Simulation summary

DFT-PBEsol predicts that SnInAs (space group I4mm) (remark: without LO-TO splitting) has a highest phonon wavenumber at q = 0 (without LO–TO splitting) of 109 cm-1.
MACE-MPA-0 (machine-learned potential) predicts that Ti$_{4}$Cu$_{5}$Pt (space group P3m1) (remark: without LO-TO splitting) has a highest phonon wavenumber at q = 0 (without LO–TO splitting) of 229 cm-1.
DFT (r2SCAN) gives PtCo3 (space group Pm-3m) (remark: without LO-TO splitting) a highest phonon wavenumber at q = 0 (without LO–TO splitting) of 223 cm-1.
PET-MAD-S 1.6 (machine-learned potential) predicts that PbHf$_{3}$C$_{2}$ (space group P6$_{3}$/mmc) (remark: without LO-TO splitting) has a highest phonon wavenumber at q = 0 (without LO–TO splitting) of 573 cm-1.
PET-OMat-S (machine-learned potential) gives Zn$_{2}$CoFeV$_{8}$ (space group I4/mmm) (remark: without LO-TO splitting) a highest phonon wavenumber at q = 0 (without LO–TO splitting) of 298 cm-1.
MACE-MPA-0 (machine-learned potential) predicts that CoTiC$_{2}$ (space group P4/nmm) (remark: without LO-TO splitting) has a highest phonon wavenumber at q = 0 (without LO–TO splitting) of 1163 cm-1.
MACE-MPA-0 (machine-learned potential) gives SrInSn4 (space group Immm) (remark: without LO-TO splitting) a highest phonon wavenumber at q = 0 (without LO–TO splitting) of 126 cm-1.
MEAM (force field) predicts that CoFe$_{14}$Mn (space group Cmmm) (remark: without LO-TO splitting) has a highest phonon wavenumber at q = 0 (without LO–TO splitting) of 292 cm-1.
SevenNet-l3i5 (machine-learned potential) predicts that Hf3Ta2NbN6 (space group P3m1) (remark: without LO-TO splitting) has a highest phonon wavenumber at q = 0 (without LO–TO splitting) of 696 cm-1.
PET-OMat-S (machine-learned potential) gives Cu$_{2}$InLaTe$_{4}$ (space group P2/m) (remark: without LO-TO splitting) a highest phonon wavenumber at q = 0 (without LO–TO splitting) of 164 cm-1.
DFT (r2SCAN) gives GaCd$_{2}$LiTe$_{4}$ (space group I-42m) (remark: without LO-TO splitting) a highest phonon wavenumber at q = 0 (without LO–TO splitting) of 298 cm-1.
DFT-PBEsol predicts that Zr$_{2}$SrBaO$_{6}$ (space group Pmm2) (at the lattice parameters of BaSrTi$_{2}$O$_{6}$) (remark: without LO-TO splitting) has a highest phonon wavenumber at q = 0 (without LO–TO splitting) of 959 cm-1.